First-principles data

Q: What does r²SCAN give for rhombohedral silver cobalt oxide (AgCoO2) (R-3m) (keeping the NaCoO2 lattice)?
A: The mean nearest-neighbor separation is 2.012 Å and the mean distance d_avg of the 6 nearest atoms from the Ag site is 2.355 Å.

Q: What does PBE give for Co4GeSi3 (R3) (+2.25% shear strain between [11-20] and [0001])?
A: The mean nearest-neighbor separation is 2.330 Å, the smallest first-neighbour distance of cobalt is 2.313 Å and the distance from Co to its farthest first-shell neighbor is 2.829 Å.

Q: What does rev-vdW-DF2 give for orthorhombic ordered GeS0.5Se0.5 (Pmn21) (ε_biax = -1.5% in the (010) plane, all other strains zero)?
A: The mean nearest-neighbor separation is 2.508 Å, the smallest first-neighbour distance of sulfur is 2.447 Å and the distance from S to its farthest first-shell neighbor is 2.477 Å.

Q: What does PBE give for an isolated sheet of vanadium ditelluride (VTe2)?
A: The mean nearest-neighbor separation is 2.717 Å, the thickness between the outermost atoms is 3.505 Å, the a-axis length is 3.597 Å and the mean distance d_avg of the 6 nearest atoms from the V site is 2.717 Å.

Q: What does PBEsol give for tetragonal IrNi2CuAl2 (P-4m2) (keeping the IrPt2CuAl2 lattice)?
A: The mean nearest-neighbor separation is 2.538 Å and the mean distance d_avg of the 10 nearest atoms from the Ni site is 2.774 Å.

Q: What does PBE give for monoclinic PbSi2 (C2/m) (ε_biax = +1.6% in the (001) plane, all other strains zero)?
A: The mean nearest-neighbor separation is 2.492 Å, the smallest first-neighbour distance of lead is 2.707 Å and the distance from Pb to its farthest first-shell neighbor is 3.025 Å.

Q: What does PBEsol give for an isolated sheet of MoReSe4?
A: The mean nearest-neighbor separation is 2.500 Å, the thickness between the outermost atoms is 3.583 Å, the a-axis length is 3.188 Å, the b-axis lattice constant is 5.671 Å and the mean distance d_avg of the 3 nearest atoms from the Se site is 2.522 Å.

Q: What does PBEsol give for rhombohedral ordered Cd0.5Zn0.5Se (R3m) (ε_biax = +4.5% in the (0001) plane, all other strains zero)?
A: The mean nearest-neighbor separation is 2.552 Å, the smallest first-neighbour distance of zinc is 2.472 Å and the distance from Zn to its farthest first-shell neighbor is 2.596 Å.

Q: What does PBE give for a sheet of Mg2SiSe6S (+1.5% biaxial strain in its plane) (remark: doubtful: the cells may differ in a second way, such as a distortion that only some of them made, so their differences needn't come from the stated change)?
A: The mean nearest-neighbor separation is 2.366 Å, the thickness between the outermost atoms is 3.380 Å, the smallest first-neighbour distance of silicon is 2.272 Å and the distance from Si to its farthest first-shell neighbor is 2.332 Å.

Task: estimate the PBE result for orthorhombic Ba3ZrHf2O9 (Cmmm) (keeping the Ba3ZrTi2O9 lattice).
Answer: mean nearest-neighbor separation 2.225 Å and mean distance d_avg of the 6 nearest atoms from the Hf site 2.056 Å

Task: estimate the PBE result for GeTe2 (P42/mnm).
Answer: mean nearest-neighbor separation 2.835 Å, a-axis length 6.699 Å, unit cell dimension c 4.206 Å and mean distance d_avg of the 3 nearest atoms from the Te site 2.835 Å

Q: What does PBEsol give for monoclinic Fe4PtNi3 (C2/m) (ε_biax = +2% in the (001) plane, all other strains zero)?
A: The mean nearest-neighbor separation is 2.515 Å, the smallest first-neighbour distance of platinum is 2.572 Å and the distance from Pt to its farthest first-shell neighbor is 2.591 Å.

Task: estimate the PBEsol result for Ru2NiCu2 (Immm) (on the lattice of Co2NiCu2).
Answer: mean nearest-neighbor separation 2.391 Å and mean distance d_avg of the 12 nearest atoms from the Ru site 2.500 Å

Task: estimate the PBE+D3(BJ) result for HfPtS2Se2 (Pm) (+6.75% shear strain between [010] and [100]).
Answer: mean nearest-neighbor separation 2.475 Å, smallest first-neighbour distance of selenium 2.527 Å and distance from Se to its farthest first-shell neighbor 2.727 Å

Q: What does PBEsol give for MgCdSSe (R3m) (+2.4% uniaxial strain along [0001], other dimensions held)?
A: The mean nearest-neighbor separation is 2.518 Å, the smallest first-neighbour distance of sulfur is 2.471 Å and the distance from S to its farthest first-shell neighbor is 2.559 Å.

Task: estimate the LDA result for a sheet of ZnIn2S4 (-1.5% uniaxial strain along a shortest lattice vector).
Answer: mean nearest-neighbor separation 2.387 Å, thickness between the outermost atoms 9.317 Å, smallest first-neighbour distance of indium 2.384 Å, distance from In to its farthest first-shell neighbor 2.729 Å and transverse in-plane strain ε_trans 0.798 %

Task: estimate the PBEsol result for orthorhombic KNaTe (Pnma) (keeping the KNaSe lattice).
Answer: mean nearest-neighbor separation 3.048 Å and mean distance d_avg of the 9 nearest atoms from the Te site 3.189 Å

Task: estimate the PBEsol result for rocksalt calcium selenide (Fm-3m) (+2.4% [111] uniaxial strain, lateral dimensions fixed).
Answer: mean nearest-neighbor separation 2.961 Å, smallest first-neighbour distance of calcium 2.961 Å and distance from Ca to its farthest first-shell neighbor 2.961 Å

Q: What does PBEsol give for Sr3BPO3 (P63/mmc) (on the lattice of Ba3BPO3)?
A: The mean nearest-neighbor separation is 2.107 Å and the average distance from the Sr site to the atoms in its nearest-neighbour shell is 2.663 Å.

Q: What does PBE give for orthorhombic ordered NbAs0.5P0.5 (Imm2) (under +3.6% shear between [100] and [010])?
A: The mean nearest-neighbor separation is 2.544 Å, the smallest first-neighbour distance of phosphorus is 2.532 Å and the distance from P to its farthest first-shell neighbor is 2.613 Å.

Q: What does r²SCAN give for trigonal ordered Ge0.5Si0.5O2 (P321) (ε_biax = -2.4% in the (0001) plane, all other strains zero)?
A: The mean nearest-neighbor separation is 1.655 Å, the smallest first-neighbour distance of germanium is 1.711 Å and the distance from Ge to its farthest first-shell neighbor is 1.739 Å.

Q: What does PBE give for trigonal Ni5Te8 (P-3m1) (keeping the Cr5Te8 lattice)?
A: The mean nearest-neighbor separation is 2.597 Å and the average distance from the Ni site to the atoms in its nearest-neighbour shell is 2.710 Å.

Q: What does PBEsol give for Pb2ZrSnO6 (P4mm) (-3.6% uniaxial strain along [001], other dimensions held)?
A: The mean nearest-neighbor separation is 2.123 Å, the smallest first-neighbour distance of zirconium is 1.961 Å and the distance from Zr to its farthest first-shell neighbor is 2.076 Å.

Task: estimate the PBEsol result for monoclinic Ti2PtAl5 (P2) (keeping the Ti2NiAl5 lattice).
Answer: mean nearest-neighbor separation 2.691 Å and mean distance d_avg of the 12 nearest atoms from the Pt site 2.760 Å